Calculations on the reaction Si-H* + MoCl5 → Si-Cl* + MoHCl4 (ligand's swap with surface hydrogen) on H-terminated Si(100)-(2×1) with one H per dimer atom (1.18 nm² cell) with HSE06-D3(BJ)//r2SCAN+rVV10 (remark: not checked against measurements) yield a ΔE_ads before reaction (negative if bound) of -1.00 eV, an overall reaction energy, from separated reactants to separated products of -0.37 eV, a reaction energy to the adsorbed product state, referenced to the separated reactants, before desorption of -0.95 eV and an energy of desorption of the gaseous product of 0.58 eV. With ωB97M-V//r2SCAN+rVV10, we obtain for the etch step (*O)3Si(OH) + HF(g) → (*O)2SiF(OH) + *OH (HF breaking the Si-O back bond, with a neighbouring group of the surface as the proton's relay) on a-SiO2 with 4.1 OH/nm² (at a site where one Si atom starts bonded to O at 1.59, O at 1.61, O at 1.64, O at 1.65 Å, 1.45 nm² cell) (remark: not checked against measurements; one patch of a glass that a learned potential made; one site of one small amorphous model; the surface is metastable, as it has a lower form) an adsorption energy of the reactant in the initial state, negative when bound of -0.70 eV, a ΔE from the separated reactants to the product of -1.27 eV and a ΔE_rxn (separated reactants → product, most favourable site found) of -1.39 eV. Calculations on the reaction GeH3SiH3(g) + H* → GeH3* + SiH4(g) (exchange with a surface group; the molecule's Ge atom gives one of its own H atoms to the leaving group, and takes the surface's) at a surface Ge atom next to Ge on H-covered Si(001)-2×1 (2.36 nm² cell) with HSE06-D3(BJ)//r2SCAN+rVV10 with a ωB97M-V cluster correction (remark: not checked against measurements) yield a pre-reaction adsorption energy (negative = energetically favorable) of -0.50 eV, an energy of the separated products relative to the separated reactants of -0.51 eV, a ΔE_rxn from separated reactants to products still adsorbed on the surface of -0.71 eV and a volatile by-product desorption energy of 0.21 eV. Calculations on the reaction SiH2Cl2(g) → SiH2Cl* + Cl* (dissociative adsorption) at the two atoms of one dimer (bare Si and bare Si) on otherwise H-covered Si(001)-2×1, with one C atom in the nearest like top site that isn't bonded to the site (2.36 nm² cell) with r2SCAN+rVV10 (remark: not checked against measurements) yield a ΔE_ads before reaction (negative if bound) of -0.42 eV and a ΔE_rxn from the separated reactants to the product of -2.39 eV. With r2SCAN+rVV10, we obtain for the ligand transfer F* + Al(C2H5)3 → C2H5* + AlF(C2H5)2, which hands C2H5 to a top Hf atom (originally bonded to 5 F and 3 O) on fluorinated (-111) surface of monoclinic HfO2 with 18.3 F atoms per nm² (1.31 nm² cell) (remark: not checked against measurements; the starting site has a lower form; the surface is metastable, as it has a lower form) an adsorption energy of the reactant in the initial state, negative when bound of -0.98 eV, a net reaction energy including product desorption, relative to the separated reactants of 0.15 eV, a reaction energy to the adsorbed products, referenced to the separated reactants, excluding desorption of -1.48 eV and a ΔE_des of the gaseous product of 1.63 eV.